Calculated properties

At the RPBE//rev-vdW-DF2 level, MoN(CO)2* → Mo(CO)2* + N* on Mo(110) shows an activation barrier from the adsorbed reactant of 0.79 eV. At the r2SCAN+rVV10//rev-vdW-DF2 level, the reaction CH2NH2* → CH2* + NH2* on Si-terminated C49-TiSi2(021) (axes a < c < b) (remark: the same calculation in rev-vdW-DF2 missed its lab check) shows an activation barrier from the adsorbed reactant of 1.61 eV. According to r2SCAN+rVV10//rev-vdW-DF2, the reaction Ru(PhEt)(chd)* → Ru(cyclo[C(CHCH3)CHCHCHCHCH])(chd)* + H* on Ru(0001) precovered with 3.8 NH per nm² (1.59 nm² cell, PhEt: ethylbenzene, chd: 1,3-cyclohexadiene) (remark: the same calculation in rev-vdW-DF2 missed its lab check on clean surfaces' barriers) has an activation barrier from the adsorbed reactant of 0.43 eV and an energy of the transition state less that on the clean surface, both relative to the gas of 0.80 eV. At the r2SCAN+rVV10//rev-vdW-DF2 level, CH$_2$CHCHO* → CH$_2$CHCO* + H* on Rh(111) (remark: the same calculation in rev-vdW-DF2 missed its lab check; the slab's lower magnetic state isn't used) shows an activation barrier from the adsorbed reactant of 0.30 eV and an energy of the transition state relative to the gas-phase reactant of -2.26 eV. According to r2SCAN+rVV10//rev-vdW-DF2, CH$_2$NH* → CH$_2$* + NH* on Si-terminated PtSi(011) (lattice parameters b < a < c) (remark: the same calculation in rev-vdW-DF2 missed its lab check) has an activation barrier from the adsorbed reactant of 1.68 eV and an energy of the transition state relative to the gas-phase reactant of -0.67 eV. At the optB88-vdW//rev-vdW-DF2 level, dissociation of adsorbed SiH$_3$I into SiH$_3$* and I* on Si-terminated Mo$_3$Si(110) (remark: the same calculation in rev-vdW-DF2 missed its lab check; it probably has a faster way to split) shows an activation barrier from the adsorbed reactant of 0.06 eV and an energy of the transition state relative to the gas-phase reactant of -1.52 eV. At the optB88-vdW//rev-vdW-DF2 level, the reaction BHOC(CH3)(CHC(CH3)(O))* → acac* + BH* on Ni(111) (acac: acetylacetonate) (remark: the same calculation in rev-vdW-DF2 missed its lab check) shows an activation barrier from the adsorbed reactant of 1.19 eV. According to r2SCAN+rVV10//rev-vdW-DF2, *Rh(C$_2$H$_5$)F → *Rh(C$_2$H$_5$) + *F on the Al/Rh-terminated RhAl(110) facet (remark: the same calculation in rev-vdW-DF2 missed its lab check) has an activation barrier from the adsorbed reactant of 0.09 eV. At the RPBE//rev-vdW-DF2 level, decomposition of adsorbed CCHCHCHCHC to adsorbed CHCHCHCHC and adsorbed atomic carbon on the Ir(111) surface shows an activation barrier from the adsorbed reactant of 1.64 eV. According to r2SCAN+rVV10//rev-vdW-DF2, dissociation of adsorbed Al(CH$_3$O)I$_2$ into Al(CH$_3$O)I* and I* on Al-terminated Al$_3$Ta(110) (remark: the same calculation in rev-vdW-DF2 missed its lab check) has an activation barrier from the adsorbed reactant of 0.54 eV and an energy of the transition state relative to the gas-phase reactant of -2.72 eV. According to optB88-vdW//rev-vdW-DF2, *CH$_3$N(CH$_3$)CH$_2$CHN(CH$_3$)CH$_3$ → *CH$_3$N(CH$_3$)CH$_2$CN(CH$_3$)CH$_3$ + *H on the Al/Ni-terminated NiAl(110) facet (remark: the same calculation in rev-vdW-DF2 missed its lab check) has an activation barrier from the adsorbed reactant of 0.97 eV. At the optB88-vdW//rev-vdW-DF2 level, the reaction OSiO* → SiO* + O* on Si-terminated tetragonal WSi2(112) (remark: the same calculation in rev-vdW-DF2 missed its lab check; the surface itself rearranges) shows an activation barrier from the adsorbed reactant of 0.75 eV. According to rev-vdW-DF2, the reaction SiHCl3* → SiHCl2* + Cl* on Ni/Si-terminated NiSi(111) precovered with 2.6 Si per nm² (1.16 nm² cell) (remark: this method missed its lab check on clean surfaces' barriers) has an activation barrier from the adsorbed reactant of 1.15 eV, a reverse activation barrier from the separately adsorbed products of 1.90 eV and an energy of the transition state relative to the gas-phase reactant of 0.75 eV.